crystal	symmetry	method	result
MgSn₃SSe₃	R3m	PET-OMat-S (machine-learned potential)	average volume per atom 25.6 Å³/atom
Ta₃HfC₄	Cmmm	DFT-PBEsol	lowest ω_opt(Γ) (< 0 if imaginary) 93.08 1/cm; EPC constant λ 0.616; electron mean free path λ (300 K) 5.607 nm